Simulation summary

r²SCAN run on BPSe4 in I-4 finished: lattice constant a = 5.706 Å, lattice constant c = 8.535 Å
r²SCAN run on orthorhombic CdPdPt2O6 in Cmmm, orthorhombic finished: lattice constant a = 7.217 Å, lattice constant b = 10.22 Å, lattice constant c = 3.168 Å
r²SCAN run on orthorhombic Ru2Si in Pnma, orthorhombic finished: lattice constant a = 5.270 Å, lattice constant b = 4.008 Å, lattice constant c = 7.401 Å
r²SCAN run on TiNi3Si8 in R-3m finished: lattice constant a = 3.725 Å, lattice constant c = 41.37 Å
r²SCAN run on triclinic Cd3Zn4Te7 in P1, triclinic, substitutional Sb on the Te site (site 3 of 7), substituted fraction x = 1/14 finished: lattice constant a = 4.388 Å, lattice constant b = 7.709 Å, lattice constant c = 13.53 Å, mean distance from the doped site to its 4 nearest neighbours = 2.721 Å, change in volume per atom = -0.313 %
PBEsol run on tetragonal MnCo2Sn in P4/mmm, tetragonal finished: lattice constant a = 4.064 Å, lattice constant c = 3.135 Å
r²SCAN run on rhombohedral Ba3NiO4 in R-3c, rhombohedral, substitutional S on the O site (next to 6 Ba), substituted fraction x = 1/16 finished: lattice constant a = 7.977 Å, lattice constant c = 16.74 Å, mean distance from the doped site to its 6 nearest neighbours = 2.968 Å, change in volume per atom = 4.284 %
HSE06 run on orthorhombic calcium dioxide in Immm, orthorhombic finished: lattice constant a = 3.971 Å, lattice constant b = 4.212 Å, lattice constant c = 4.578 Å, density = 3.126 g/cm³, mean distance to the nearest neighbour = 1.779 Å, shortest distance between two atoms = 1.466 Å; vs lab value: CaO2 (I4/mmm): density 3.23 g/cm³
r²SCAN run on tetragonal Ni5InSe in P4/mmm, tetragonal finished: lattice constant a = 3.724 Å, lattice constant c = 6.553 Å
rVV10 run on PuBr3 in Cmcm, La substituting for Pu, 1 in 6 finished: lattice constant a = 4.141 Å, lattice constant b = 12.66 Å, lattice constant c = 9.222 Å, mean distance from the doped site to its 8 nearest neighbours = 3.090 Å, change in volume per atom = 0.687 %
r²SCAN run on NbCo4Al5 in P4/mmm finished: lattice constant a = 2.830 Å, lattice constant c = 15.36 Å
r²SCAN run on tetragonal LaYAgCu in P4mm, tetragonal finished: lattice constant a = 3.600 Å, lattice constant c = 7.403 Å
r2SCAN+D3(BJ) run on monoclinic Hf3Ta2S2Se8 in Cm, monoclinic finished: lattice constant a = 22.40 Å, lattice constant b = 3.607 Å, lattice constant c = 8.864 Å
r²SCAN run on Mg4IrPtSn2 in P-6m2, Ni substituting for Ir, 1 in 4 finished: lattice constant a = 4.559 Å, lattice constant c = 8.535 Å, mean distance from the doped site to its 11 nearest neighbours = 2.865 Å, change in volume per atom = -0.650 %
r²SCAN run on monoclinic Pd2Au7CuSn6 in Pm, monoclinic, substitutional Ag on the Au site (site 6 of 7), substituted fraction x = 1/14 finished: lattice constant a = 8.023 Å, lattice constant b = 4.265 Å, lattice constant c = 9.523 Å, mean distance from the doped site to its 12 nearest neighbours = 2.948 Å
r²SCAN run on cubic WCrFeAl in F-43m, cubic, substitutional Si on the Al site, substituted fraction x = 1/8 (remark: doubtful: the cells may be in different spin or electronic states, so their differences needn't come from the stated change) finished: lattice constant a = 5.886 Å, mean distance from the doped site to its 8 nearest neighbours = 2.510 Å, change in volume per atom = -0.243 %
PBEsol run on ScHfZn2, (110)-oriented slab, film thickness ~9 Å finished: lattice constant a = 4.632 Å, lattice constant b = 6.551 Å, mean distance to the nearest neighbour = 2.789 Å, height between the outermost atoms = 7.034 Å
r²SCAN run on gamma-TiCu, substitutional Li on the Cu site, 5% Li doping finished: lattice constant a = 3.098 Å, lattice constant c = 5.896 Å, mean distance from the doped site to its 9 nearest neighbours = 2.614 Å, change in volume per atom = 0.297 %
r²SCAN run on YHf2Zn6 in P6/mmm finished: lattice constant a = 7.491 Å, lattice constant c = 3.222 Å
r²SCAN run on monoclinic K2CaHfSe4 in P2/m, monoclinic, substitutional Rb on the K site (site 2 of 2), substituted fraction x = 1/8 finished: lattice constant a = 7.213 Å, lattice constant b = 4.081 Å, lattice constant c = 7.962 Å, mean distance from the doped site to its 6 nearest neighbours = 3.261 Å, change in volume per atom = 0.953 %
r²SCAN run on AlB2N3 in Pm finished: lattice constant a = 4.815 Å, lattice constant b = 2.731 Å, lattice constant c = 6.693 Å
r²SCAN run on triclinic Hf2Zr2N3 in P-1, triclinic finished: lattice constant a = 3.247 Å, lattice constant b = 5.536 Å, lattice constant c = 5.632 Å
r²SCAN run on hexagonal Sc3ZnAl3Si2 in P-62m, hexagonal, substitutional Au on the Zn site, 16.7% Au doping finished: lattice constant a = 6.722 Å, lattice constant c = 3.956 Å, mean distance from the doped site to its 9 nearest neighbours = 2.672 Å, change in volume per atom = 0.433 %
r²SCAN run on orthorhombic SrMgGe in Pnma, orthorhombic, substitutional Sb on the Ge site, substituted fraction x = 1/8 finished: lattice constant a = 7.819 Å, lattice constant b = 4.609 Å, lattice constant c = 8.784 Å, mean distance from the doped site to its 9 nearest neighbours = 3.232 Å, change in volume per atom = 2.354 %